With EAM (force field), we obtain for tetragonal FeCoNiAl(110) surface (space group P4mm) (6.1 Å thick layer) a surface energy per unit area of 1.61 J m⁻². With PBE+D3(BJ), we obtain for a sheet of skippenite (Bi2Se2Te) (space group R-3m) (1 layer) a cleaving energy of 0.42 J m⁻². With r2SCAN+rVV10, we obtain for trigonal Zr10AlGaSn6 (space group P-31m) a D(E) averaged from about 0.4 eV below to about 0.4 eV above E_F of 0.569 states/eV per atom. With GGA-PBE, we obtain for Pt at the Ag position (PtAg) in tetragonal AgCuIn4 (space group I422) (substitution level 1/4) an a of 6.847 Å, a unit-cell parameter c of 5.522 Å, a mean distance between the dopant and its 10 nearest neighbours of 2.848 Å and a relative change in volume per atom of -1.467 %. Calculations on orthorhombic ordered PbS0.6Se0.4(100) surface (space group Imm2) (6.4 Å thick layer) with PET-MAD-S 1.6 (machine-learned potential) yield a surface energy per unit area of 0.52 J m⁻². With GGA-PBEsol, we obtain for orthorhombic SrScSn2Si2(010) surface (space group Amm2) (6.4 Å thick layer) a D(E) averaged from about 0.2 eV below to about 0.2 eV above E_F of 0.552 states/eV per atom. With optB88-vdW, we obtain for orthorhombic In2Ga2AlP5(010) surface (space group Imm2) (7.9 Å thick layer) (remark: doubtful: it includes the strain energy of another functional's geometry) a surface energy per unit area of 0.86 J m⁻². With SevenNet-l3i5+D3(BJ) (machine-learned potential), we obtain for hexagonal InH3O3 (space group P63/m) a volume per atom of 9.4 Å3/atom.